Calculated properties

Within SevenNet-l3i5 (machine-learned potential), a neutral Al-on-Ga antisite (site 1 of 5) in Ga5AlAsSb5 (space group Pm) (24-atom cell, from the pure elements) is found to have a formation energy of -0.1 eV.

Within PBEsol, neutral hafnium on the barium site in FeHfBa<sub>2</sub>O<sub>6</sub> (space group No. 225) (30-atom cell, μ<sub>i</sub> = μ<sub>i</sub>(pure element)) (remark: doubtful: the cells may be in different spin or electronic states, so their differences needn't come from the stated change) is found to have a formation energy of -0.1 eV.

Within BLYP, neutral scandium on the copper site in CuZrSc<sub>4</sub> (space group No. 123) (24-atom cell, μ<sub>i</sub> = μ<sub>i</sub>(pure element)) (remark: doubtful: it includes the strain energy of another functional's geometry) is found to have a formation energy of 1.7 eV.

A neutral yttrium vacancy defect (site 1 of 3) in HfY<sub>5</sub>N<sub>6</sub> (space group No. 12) (36-atom cell, μ<sub>i</sub> = μ<sub>i</sub>(pure element)) was studied in MACE-MPA-0 (machine-learned potential), where its formation energy equals 4.6 eV.

Within vdW-DF2, a neutral platinum vacancy defect (site 4 of 5) in GaPd<sub>3</sub>Pt<sub>12</sub> (space group No. 123) (32-atom cell, μ<sub>i</sub> = μ<sub>i</sub>(pure element)) (remark: doubtful: it includes the strain energy of another functional's geometry) is found to have a formation energy of -0.8 eV.

Within LDA, a neutral Rh-on-Al antisite (next to 6 Al, 3 Co, 1 Cu and 1 Rh) in RhCoCu2Al6 (space group P3m1) (30-atom cell, from the pure elements) (remark: doubtful: it includes the strain energy of another functional's geometry) is found to have a formation energy of 1.0 eV.

A neutral sulfur vacancy defect (site 5 of 5) in ReMo<sub>3</sub>S<sub>5</sub>Se<sub>3</sub> (space group No. 8) (24-atom cell, μ<sub>i</sub> = μ<sub>i</sub>(pure element)) was studied in rVV10, where its formation energy equals 3.1 eV.

A neutral magnesium vacancy defect (next to 8 Mg) in D03 YMg<sub>3</sub> (space group No. 225) (32-atom supercell, Y-rich conditions) was studied in r2SCAN (remark: doubtful), where its formation energy equals 1.8 eV.